We ran r2SCAN on Na3Ba2CaP2Bi (space group Amm2) and found that its softest optical mode frequency at q = 0 (negative if unstable) is 59.34 cm-1.

We ran MS2 on RbLi2VO4 (space group I-42m) and found that its cell volume per atom is 13 Å³/atom.

When Ba2Sr2Pd (space group P4/mmm) is calculated with PET-OMat-S (machine-learned potential), the G_VRH is 8.79 GPa, the E_VRH is 22.53 GPa, the C11 is 30.69 GPa, the C12 is 10.14 GPa, the C13 is 9.77 GPa and the C33 is 34.05 GPa.

When Sc8In (space group I4/mmm) is calculated with PBEsol, the formation energy is -0.1 eV atom⁻¹.

When ordered La5Mg0.5Cd0.5 (space group I4/mmm) is calculated with LDA, the cell volume per atom is 33 Å³/atom.

We ran r2SCAN on Na3H2F (space group P-3m1) and found that its εs is 7.

We ran PBEsol on In2GaN3 (space group P-3m1) (at p = 15 GPa) and found that its calculated lowest direct band-gap energy E_dir is 1.202 eV.

We ran BEEF-vdW on Pb2ZnO2Cl2 (space group C2/m) and found that its softest optical mode frequency at q = 0 (negative if unstable) is 36.87 cm-1.

We ran r2SCAN on Mg2GeTe4 (space group I-42m) and found that its effective mass of electrons is 0.60 m_e.

When Fr2WOCl5 (space group I4mm) (at 8 GPa) is calculated with r2SCAN, the mean density of states in a window of roughly ±0.2 eV centred on EF is 0.351 states/eV per atom.

When ScGa2AlN4 (space group Pmm2) is calculated with r2SCAN+D3(BJ), the cell volume per atom is 12 Å³/atom.

We ran PBEsol on ordered AlP0.4As0.6 (space group I-4m2) and found that its transverse acoustic velocity vT in polycrystalline form is 3.618 km s⁻¹ and its Debye temperature from elastic wave velocities is 428.6 K.